At the LC-ωPBE-D3(BJ)/SMD//B3LYP-D4 level, the oxidation of the Ge–Si bond in GeH(SiH3)2-SiH3 (a cluster model of SiGe) by aqueous H2O2 in the presence of HF (extra explicit H2O: 3, etchant: 1 M and preassociated, oxidation: multistep) (remark: this method missed its lab check; no saddle was found, so a constrained structure stands in for it) shows a ΔG at 25 °C from the separated reactants to the first transition state (Si–O bond formation with hydrogen transfer) of 116.7 kJ mol⁻¹.
According to PBE0-D3(BJ)/SMD//B3LYP-D4, the aqueous oxidation of the Si-Si bond of SiH2F-SiH3 (a cluster model of silicon) by H2O2 with F⁻ (3 further explicit waters, etchant at 1 mol/L, its parts already together, multistep oxidation) (remark: this method missed its lab check; no saddle was found, so a constrained structure stands in for it) has a ΔG at 25 °C from the separated reactants to the first transition state (Si–O bond formation with hydrogen transfer) of 39.3 kJ mol⁻¹.
According to ωB97M-V/SMD//B3LYP-D4, the aqueous cleavage of the Si-O bond of Si(NH2)2(OH)-OSiH3 (a cluster model of silicon oxynitride) by HF with H3PO4 (3 further explicit waters, etchant at 1 mol/L, its parts already together, associative path) (remark: this method missed its lab check; no saddle was found, so a constrained structure stands in for it) has a Gibbs free energy of the first transition state (Si-F bond formation) relative to the separated reactants at 25 °C of 3.8 kJ mol⁻¹.
According to PBE0-D3(BJ)/SMD//B3LYP-D4, the aqueous reaction of the OH⁻ ion with GeF3–OSi(OH)3 (a molecular model of germanium silicate) to cleave the Ge–O linkage (3 additional explicit water molecules, 1 M etchant, associative mechanism) (remark: this method missed its lab check; no saddle was found, so a constrained structure stands in for it) has a Gibbs free energy of the first transition state (Ge-O bond formation) relative to the separated reactants at 25 °C of -19.6 kJ mol⁻¹.
At the ωB97M-V/C-PCM//B3LYP-D4 level, Si–Si bond rupture in aqueous medium with HF2⁻ as the etching species (silicon represented by the cluster Si(SiH3)F2–SiH3) (2 additional explicit water molecules, 1 M etchant, associative mechanism) (remark: this method missed its lab check; in ωB97M-V/SMD it lies below a neighboring minimum, so is no barrier from that side) shows a Gibbs free energy of the first transition state (Si-F bond formation) relative to the separated reactants at 25 °C of 14.7 kJ mol⁻¹ and a G_rel of TS3 (forming Si···O bond, 3 H transfers, zero at separated reactants, 25 °C) of 46.6 kJ mol⁻¹.
At the ωB97M-V/SMD//B3LYP-D4 level, the aqueous cleavage of the Ge-O bond of GeF3-OSi(OH)3 (a cluster model of a silicate of Ge) by H2O2 (keeping its O-O bond) (3 further explicit waters, etchant at 1 mol/L, associative path) (remark: this method missed its lab check; no saddle was found, so a constrained structure stands in for it) shows a Gibbs free energy of the first transition state (Ge-O bond formation) relative to the separated reactants at 25 °C of 18.8 kJ mol⁻¹.
At the LC-ωPBE-D3(BJ)/SMD//B3LYP-D4 level, the aqueous cleavage of the Zr-O bond of Zr(OH)3-OZr(OH)3 (a cluster model of ZrO2) by NH2OH (by its O) (3 further explicit waters, etchant at 1 mol/L, a path on which the metal first binds the new group) (remark: this method missed its lab check; in ωB97M-V/SMD it lies below a neighboring minimum, so is no barrier from that side; includes the metal's uptake of water; the metal may hold too few waters; forms with a further bridge, which can be much lower, were left out) shows a ΔG at 25 °C from the separated reactants to the first transition state (Zr–O bond formation with hydrogen transfer) of -51.0 kJ mol⁻¹.
According to ωB97M-V/SMD//B3LYP-D4, the aqueous cleavage of the Ge-O bond of Ge(GeH3)3-OGeH3 (a cluster model of germanium's native oxide) by acid hydrolysis with H3O⁺ (3 additional explicit water molecules, 1 M etchant, associative mechanism) (remark: this method missed its lab check; no saddle was found, so a constrained structure stands in for it) has a Gibbs free energy of the first transition state (Ge-O bond formation) relative to the separated reactants at 25 °C of 29.4 kJ mol⁻¹.